compound & symmetry & method & ideal switching field [MV/cm] \\
\hline
Ag₂CdO(CO₃) & Pmn2₁, #31 & a switching path (energies and Berry phases in r2SCAN+rVV10) & 4.4 \\